First-principles data

Q: What does PET-OMAD-S (machine-learned potential) give for the (001) surface of GaAl2 (Immm) (13.0 Å film)?
A: The specific surface energy is 1.03 J/m².

Task: estimate the MACE-MPA-0 (machine-learned potential) result for the (110) surface of intermetallic PdPt$_{2}$Ni (Pmmm, orthorhombic) (film thickness 8.9 Å).
Answer: specific surface energy 1.56 J/m²

Q: What does revPBE+D3(BJ) give for the (11$\bar{2}$0) surface of indium gallium aluminum arsenide (InGaAlAs$_{3}$) (P3m1, trigonal) (film thickness 8.3 Å) (remark: doubtful: it includes the strain energy of another functional's geometry)?
A: The specific surface energy is 0.82 J/m².

Task: estimate the RPBE result for the (0001) surface of calcium magnesium antimonide (CaMg$_{2}$Sb$_{2}$) (P$\bar{3}$m1, trigonal) (film thickness 7.6 Å) (remark: doubtful: it includes the strain energy of another functional's geometry).
Answer: specific surface energy 0.47 J/m²

Q: What does GGA-PBEsol give for the (001) surface of ScNbO4 (I41/a) (10.6 Å film) (remark: doubtful: it includes the strain energy of another functional's geometry)?
A: The specific surface energy is 0.85 J/m².

Q: What does DFT-LDA give for the (001) surface of ordered Hf$_{0.5}$Ti$_{0.5}$N (Pmmn, orthorhombic) (film thickness 10.5 Å) (remark: doubtful: it includes the strain energy of another functional's geometry)?
A: The specific surface energy is 3.05 J/m².

Q: What does PET-MAD-S 1.6 (machine-learned potential) give for the (100) surface of Si$_{3}$CGe$_{2}$ (Imm2, orthorhombic) (film thickness 3.6 Å)?
A: The specific surface energy is 0.98 J/m².

Q: What does PET-OMat-S (machine-learned potential) give for the (100) surface of intermetallic YAg$_{2}$ (I4/mmm, tetragonal) (film thickness 9.1 Å)?
A: The specific surface energy is 1.18 J/m².

Q: What does DFT-LDA give for the (110) surface of argutite (germanium dioxide) (film thickness 6.3 Å) (remark: doubtful: it includes the strain energy of another functional's geometry)?
A: The specific surface energy is 1.11 J/m².

Q: What does DFT-LDA give for the (10$\bar{1}$0) surface of wurtzite beryllium oxide (film thickness 4.7 Å) (remark: doubtful: it includes the strain energy of another functional's geometry)?
A: The specific surface energy is 2.31 J/m².

Task: estimate the PET-OMAD-S (machine-learned potential) result for the (001) surface of ZnBi (Pbca) (8.3 Å film).
Answer: specific surface energy 0.17 J/m²

Task: estimate the GGA-PBEsol result for the (11$\bar{2}$0) surface of ordered Hf$_{0.5}$Zr$_{0.5}$ (P$\bar{6}$m2, hexagonal) (film thickness 6.3 Å).
Answer: specific surface energy 1.94 J/m²

Task: estimate the r2SCAN meta-GGA result for the (11$\bar{2}$0) surface of high-pressure rhombohedral KO$_{3}$Cl (film thickness 8.6 Å).
Answer: specific surface energy 0.18 J/m²

Q: What does SevenNet-0 (machine-learned potential) give for the (110) surface of lithium bismuth iodide (LiBiI$_{4}$) (Imma, orthorhombic) (film thickness 6.3 Å)?
A: The specific surface energy is 0.04 J/m².

Q: What does DFT-LDA give for the (100) surface of cobalt gallium arsenide (Co$_{2}$GaAs) (P2$_{1}$, monoclinic) (film thickness 9.3 Å) (remark: doubtful: it includes the strain energy of another functional's geometry)?
A: The specific surface energy is 2.11 J/m².

Q: What does GGA-PBEsol give for the (0001) surface of ordered Mg$_{0.75}$Cd$_{0.25}$ (P6$_{3}$/mmc, hexagonal) (film thickness 10.1 Å) (remark: doubtful: it includes the strain energy of another functional's geometry)?
A: The specific surface energy is 0.61 J/m².